Calculated properties

1. CNNb<sub>2</sub> in P-6m2, No. 187, 2 + 2 superlattice: r2SCAN meta-GGA electronic density of states near the Fermi level (within about 0.4 eV) 0.471 states/eV per atom
2. Se<sub>3</sub>TeW<sub>2</sub> in P3m1, No. 156: GW (G0W0@PBE) (remark: doubtful) calculated bandgap 1.0 eV
3. NbMo3 in P4/mmm: PBE+SOC (remark: doubtful: it includes the strain energy of another functional's geometry) heat of formation -0.1 eV atom⁻¹
4. C<sub>2</sub>N<sub>4</sub>Nb<sub>3</sub>Ta<sub>3</sub> in Pmm2, No. 25, 1 + 1 superlattice: PET-OMat-S (machine-learned potential) bulk elastic modulus 310 GPa
5. Ga2ScAlAs4 in Pc, 2 + 2 superlattice: DFT-LDA (remark: doubtful: it includes the strain energy of another functional's geometry) heat of formation -0.4 eV atom⁻¹
6. AlAu<sub>2</sub>O<sub>4</sub>Pb in P-6m2, No. 187, 2 + 2 superlattice: GGA-PBE calculated bandgap 0.0 eV
7. SeTeZr, 2D form, two layers, parallel, Se over Zr: PBE+D3(BJ) (remark: doubtful) work function Φ 4.9 eV
8. AgCuF<sub>4</sub>Li<sub>2</sub> in P-3m1, No. 164, 2 + 2 superlattice: PET-MAD-S 1.6 (machine-learned potential) V/N 10 A^3/atom